DFT results

## AlN(10-10), with one NH2 on each top Al and one H on each top N, band of the antisymmetric C-H stretch of CH3 bonded to N (the lower in wavenumber of 2 such; one mode per cell) at the reacting site after the step N-H* + Hf(NEtMe)4 → N-Hf(NEtMe)3* + HNEtMe, 0.9 nm² cell
rev-vdW-DF2 results
remark: the product may have lower forms
harmonic frequency ω: 2870 cm^-1

## tBuOH adsorbed on fluorinated monoclinic HfO2(-111), with 18.3 F per nm², intact molecule, surface coverage 0.76 nm^-2
RPBE-D3//r²SCAN+rVV10 results
remark: not checked against measurements; the surface is metastable, as it has a lower form; a bond of the surface opens
binding energy to the surface (negative if bound): -0.94 eV

## wurtzite zinc(II) oxide in P6_3mc, substitutional Pt impurity at the Zn site, charge +1, spin 1/2, about Cs symmetry, nucleus: Zn with 4 O at 1.95 to 2.03 Å, 3.07 Å from the atom with the most spin
HSE06 hybrid DFT results
remark: rough, as it's sensitive to the k-mesh; the isotropic part lacks core polarization
⁶⁷Zn principal hyperfine coupling constant (smallest in magnitude): -4.87 MHz
⁶⁷Zn HFC tensor eigenvalue of intermediate magnitude: -5.20 MHz
zinc-67 hyperfine interaction along the principal axis of strongest coupling: -5.51 MHz

## α-quartz SiO2(0001) with 9.7 F per nm², recoil ejection of O from the surface, O atom 1.87 Å below the topmost atom, with 2 O-Si bonds to the surface, 12.62 eV recoil along the outward surface normal, 1.44 nm² cell, 0 K, single trajectory
r²SCAN molecular dynamics results
O restoring force (t = 69.94 fs): 0.15 eV/Å
O restoring force (t = 90.94 fs): 0.04 eV/Å
O restoring force (t = 114.94 fs): 0.04 eV/Å

## cyclo[CH2CH2CH2CH2CH2CH2](a) → cyclo[CH2CH2CH2CH2CH2CH](a) + H(a) step on a RuAl(100) slab with Al termination
RPBE//rev-vdW-DF2 results
remark: not checked against measurements
reaction energy at infinite separation of the adsorbed species: 0.21 eV

## gas-phase dissociative electron attachment e⁻ + Nb(O)Me3 → NbMe3⁻ + O
B2GP-PLYP-D3(BJ)//ωB97X-D3(BJ) results
remark: not checked against measurements
thermodynamic threshold energy at 0 K: 7.63 eV

## the gas-phase protolysis TiI4 + CH3CH(CH3)OH → Ti(CH3CH(CH3)O)I3 + HI
transition-state theory with Eckart tunneling on ωB97M-V//ωB97X-D3(BJ) results
remark: this method missed its lab check on rates
log₁₀ of the second-order rate constant (cm³ molecule⁻¹ s⁻¹) in the infinite-pressure limit at 100 °C: -16.5
log₁₀ of the second-order rate constant (cm³ molecule⁻¹ s⁻¹) in the infinite-pressure limit at 200 °C: -16.2
log₁₀ of the second-order rate constant (cm³ molecule⁻¹ s⁻¹) in the infinite-pressure limit at 300 °C: -15.9
log₁₀ of the second-order rate constant (cm³ molecule⁻¹ s⁻¹) in the infinite-pressure limit at 400 °C: -15.7

## short-circuited Pt(111)/wurtzite Al0.67Sc0.33N(0001)/Pt(111) capacitor, 8 cation planes thick, ordered alloy with zigzag chains of the rarer cation, fcc Pt strained to fit the film, abrupt single-domain model, with 1/3 N removed and 1/3 O added for each outermost cation at its top interface, at the bottom electrode
PBEsol with a finer k-mesh on r²SCAN+rVV10 geometries results
remark: the same calculation in r2SCAN+rVV10 missed its lab check; includes any change in the interface's bonding
switching-induced shift of the electron injection barrier (P away from minus toward the electrode): -0.39 eV

## Zr segregant at the Al-terminated Mo(110)/α-Al2O3(0001) coincidence interface, ground-state solute site, one solute per 0.77 nm² of interface, lattice-matched at 11:4 surface cells with a 7.1° twist, Al2O3 strained by 2.4% and -3.9%
r2SCAN meta-GGA results
remark: an idealized interface, with no sites tried inside the Al2O3
closest Zr-O separation at the solute atom: 1.97 Å
Bader partial charge of the Zr impurity atom: 2.04 e
Voronoi atomic volume of segregated Zr: 14.2 Å3

## Zn-Nb codoped zincblende GaN with 25% and 12.5% of the cations replaced, respectively, fully relaxed, single Ga30Zn12Nb6N48 SQS
HSE06 on r²SCAN+rVV10 geometries results
remark: not checked against measurements
relative energy (wurtzite phase = 0): 48.1 meV per formula unit

## Hf0.5Zr0.5O2:Y,Ce (P21/c monoclinic), Y on 6.25% and Ce on 3.12% of cation sites, compensating vacancies on 1.56% of O sites, fully relaxed, single Zr15Hf14Y2CeO63 SQS
HSE06 on r²SCAN+rVV10 geometries results
remark: not checked against measurements
relative energy (polar Pca2_1 phase = 0): -50.6 meV per formula unit

## zinc blende boron nitride, substitutional O impurity at the N site adjacent to a missing B atom, most stable geometry for each charge state
HSE06 hybrid DFT results
remark: it may have changed its form; not checked against measurements
charge transition level ε(-1/-2) relative to the VBM at -2% biaxial strain in the (001) plane, most favorable defect orientation: 2.908 eV

## wurtzite Al0.83Sc0.17N doped with 4.17% Gd on the cation sites, fully relaxed, single Al38Sc8Gd2N48 SQS
r²SCAN+rVV10 results
mean basal-plane Born effective charge of Al (⊥ c): 2.59 e
mean Z*zz of Al (z ∥ c): 2.71 e
mean basal-plane Born effective charge of Gd (⊥ c): 3.13 e
mean Z*zz of Gd (z ∥ c): 3.33 e
mean basal-plane Born effective charge of Sc (⊥ c): 3.03 e
mean Z*zz of Sc (z ∥ c): 3.23 e

## single Ir adatom on 1 ML pseudomorphic Ir/Ru(0001)
r²SCAN+rVV10 results
remark: the added element's arrangement is assumed
shortest interatomic distance to Ir at the top of the lowest hopping barrier: 2.42 Å
vertical distance above the clean surface's outermost atom at the saddle of the minimum-barrier hop: 1.96 Å
Bader charge at the saddle point of the lowest-barrier hop: -0.06 e
abs(ms) of the adatom from Hirshfeld partitioning, saddle point of the lowest-barrier hop: 1.17 μB

## the reaction MoH2Cp2(g) + 10 HCOOH(g) → Mo(s) + 20 CO(g) + 16 H2(g)
rev-vdW-DF2 results
remark: this method missed its lab check, putting depositions too far uphill
ZPE-uncorrected reaction energy (electronic energies only): 23.57 eV
reaction free energy at 200 °C with each gas at 1 bar: 2.91 eV
reaction free energy at 300 °C with each gas at 1 bar: -0.56 eV
reaction free energy at 400 °C with each gas at 1 bar: -4.05 eV

## a-InGaZnO (In:Ga:Zn = 1:3:6), Zn atom (bonded to 4 O; 3.85 Å from the defect) at an O vacancy (charge +2; the missing O was bonded to 1 Ga and 2 Zn; nearest metals Zn at 1.9 Å, Ga at 2.4 Å, Zn at 2.5 Å, Ga at 2.8 Å and Zn at 3.6 Å)
LAK on r²SCAN geometries results
remark: such values missed their lab check; a learned potential made the glass
⁶⁷Zn C_Q: 19.7 MHz